DFT results

crystal  symmetry  theory  result
MgHgPb2P4  I-4  DFT-PBEsol  stiffness matrix element C44 31.99 GPa; isotropic Poisson ratio (VRH) 0.317; aggregate compressional wave velocity V<sub>P</sub> 3.792 km s⁻¹; transverse acoustic velocity v<sub>T</sub> in polycrystalline form 1.962 km s⁻¹; Debye temperature derived from elastic moduli 219.7 K
Pb4GeSi7  P3m1  PET-OMat-S (machine-learned potential)  stiffness matrix element C44 3.25 GPa; isotropic Poisson ratio (VRH) 0.400
In<sub>5</sub>NAs<sub>4</sub>  I4/mmm, #139  PET-OMat-S (machine-learned potential)  stiffness matrix element C44 16.63 GPa; isotropic Poisson ratio (VRH) 0.321; aggregate compressional wave velocity V<sub>P</sub> 3.561 km s⁻¹; transverse acoustic velocity v<sub>T</sub> in polycrystalline form 1.829 km s⁻¹; Debye temperature derived from elastic moduli 217.5 K
TaTi<sub>2</sub>O<sub>6</sub>  P312, #149  SevenNet-l3i5 (machine-learned potential)  stiffness matrix element C44 92.36 GPa; isotropic Poisson ratio (VRH) 0.287; aggregate compressional wave velocity V<sub>P</sub> 6.839 km s⁻¹; transverse acoustic velocity v<sub>T</sub> in polycrystalline form 3.735 km s⁻¹; Debye temperature derived from elastic moduli 558.8 K